First-principles data

Compound & System & Method & Remark & Result \\
\hline
amorphous SiO$_2$ surface with an OH density of 4.1 nm⁻² & reaction O-[C2H6ClSi]* + Hf(NMe2)4 → O-Hf(NMe2)3* + [C2H6ClSi]NMe2 (Hf(NMe2)4 = tetrakis(dimethylamido)hafnium) at a full inhibitor layer of dichlorodimethylsilane (bound by SiMe2Cl2 + H* → SiC2H6Cl* + HCl; 2.8 per nm²), 1.45 nm² cell, gas at 10 Pa & transition-state theory on rev-vdW-DF2//r2SCAN+rVV10 & not checked against measurements; an unconfirmed saddle; one patch of a glass that a learned potential made; the slab has a lower form; with estimated vibrations & decadic logarithm of the rate coefficient in s⁻¹ for reaction out of the adsorbed state at 250 °C -17.0 \\
bare W(110) & reaction Mo(NtBu)2(NMe2)2 → Mo(NtBu)(NMe2)2* + NtBu* (Mo(NtBu)2(NMe2)2 = bis(tert-butylimido)bis(dimethylamido)molybdenum) at a full inhibitor layer of aniline (bound by aniline → C6H6N* + ½ H2; 2.0 per nm²), 1.48 nm² cell, gas at 10 Pa & transition-state theory on rev-vdW-DF2//r2SCAN+rVV10 & not checked against measurements; an unconfirmed saddle; with estimated vibrations & decadic logarithm of the rate coefficient in s⁻¹ for reaction out of the adsorbed state at 250 °C -14.7 \\
amorphous HfO$_2$ surface with an OH density of 6.7 nm⁻² & reaction O-H* + Hf(MeCp)2Me(OMe) → O-Hf(MeCp)2Me* + MeOH (Hf(MeCp)2Me(OMe) = methoxo(methyl)bis(methylcyclopentadienyl)hafnium) at a full inhibitor layer of butylphosphonic acid (bound by BuPO3H2 + OH* → PC4H10O3* + H2O; 3.3 per nm²), less one molecule per cell,, 1.19 nm² cell, gas at 10 Pa & transition-state theory on ωB97M-V//r2SCAN+rVV10 & not checked against measurements; from a constrained structure, not a true saddle; one patch of a glass that a learned potential made; with estimated vibrations & decadic logarithm of the rate coefficient in s⁻¹ for reaction out of the adsorbed state at 250 °C 1.2 \\
a-Si$_3$N$_4$ slab terminated by NH$_2$ (4.3 nm⁻²) and NH (4.3 nm⁻²) & reaction [C5HF6O2]* + MoCl5 → Cl* + [C5HF6O2]MoCl4 at a full inhibitor layer of hexafluoroacetylacetone (enol) (bound by Hhfac + NH2* → C5HO2F6* + NH3; 1.7 per nm²), 1.16 nm² cell, gas at 10 Pa & transition-state theory on rev-vdW-DF2//r2SCAN+rVV10 & not checked against measurements; a higher saddle may lie on the way; its edge-sharing tetrahedra may be unusually reactive; one patch of a glass that a learned potential made; the slab has a lower form; with estimated vibrations & decadic logarithm of the rate coefficient in s⁻¹ for reaction out of the adsorbed state at 400 °C -5.0 \\
bare Cu(111) & reaction Ru(tmm)(CO)3 → Ru(tmm)(CO)2* + CO* (Ru(tmm)(CO)3 = tricarbonyl(trimethylenemethane)ruthenium) at a full inhibitor layer of hexanethiol (bound by HexSH → C6H13S* + ½ H2; 6.1 per nm²), 1.48 nm² cell, gas at 10 Pa & transition-state theory on rev-vdW-DF2//r2SCAN+rVV10 & not checked against measurements; a surface atom is drawn up, over an unknown barrier; from a constrained structure, not a true saddle; with estimated vibrations & decadic logarithm of the rate coefficient in s⁻¹ for reaction out of the adsorbed state at 250 °C -71.2 \\
amorphous Al$_2$O$_3$ surface with an OH density of 7.2 nm⁻² & reaction [C2H5O]* + Ru(EtCp)2 → EtCp* + [C2H5O]Ru(EtCp) (Ru(EtCp)2 = bis(ethylcyclopentadienyl)ruthenium) at a full inhibitor layer of ethanol (bound by EtOH + OH* → C2H5O* + H2O; 5.4 per nm²), 1.11 nm² cell, gas at 10 Pa & transition-state theory on optB88-vdW//r2SCAN+rVV10 & not checked against measurements; from a constrained structure, not a true saddle; one patch of a glass that a learned potential made; the slab has a lower form; with estimated vibrations & decadic logarithm of the rate coefficient in s⁻¹ for reaction out of the adsorbed state at 250 °C -33.1 \\
clean (110) facet of Mo & reaction MoCl5 → MoCl4* + Cl* at a full inhibitor layer of methanethiol (bound by MeSH → CH3S* + ½ H2; 7.8 per nm²), 1.54 nm² cell, gas at 10 Pa & transition-state theory on optB88-vdW//r2SCAN+rVV10 & not checked against measurements; an unconfirmed saddle; each molecule is taken to wait as the bound ion; the adsorbed precursor is ionized, so this holds only at about one per cell; with estimated vibrations & decadic logarithm of the rate coefficient in s⁻¹ for reaction out of the adsorbed state at 400 °C 0.7 \\
TiN (100), bare & reaction Mo(MeCp)(CO)2(NO) → Mo(MeCp)(CO)2(NO)* (between the inhibitors; Mo(MeCp)(CO)2(NO) = dicarbonyl(methylcyclopentadienyl)(nitrosyl)molybdenum) at a full inhibitor layer of acetylacetone (enol) (bound by Hacac → C5H7O2* + ½ H2; 3.4 per nm²), less one molecule per cell,, 1.78 nm² cell, gas at 10 Pa & transition-state theory on optB88-vdW//r2SCAN+rVV10 & not checked against measurements; from a constrained structure, not a true saddle; the top may be a constrained point on the way into the layer; with estimated vibrations & decadic logarithm of the rate coefficient in s⁻¹ for reaction out of the adsorbed state at 250 °C 4.7 \\
clean (0001) facet of Ru & reaction Ru(tmm)(CO)3 → C7H5O3Ru* + H* (by C-H scission; Ru(tmm)(CO)3 = tricarbonyl(trimethylenemethane)ruthenium) at a full inhibitor layer of hexanethiol (bound by HexSH → C6H13S* + ½ H2; 5.7 per nm²), 1.57 nm² cell, gas at 10 Pa & transition-state theory on rev-vdW-DF2//r2SCAN+rVV10 & not checked against measurements; from a constrained structure, not a true saddle; the inhibitors move aside, over an unknown barrier; with estimated vibrations & decadic logarithm of the rate coefficient in s⁻¹ for reaction out of the adsorbed state at 250 °C -26.8 \\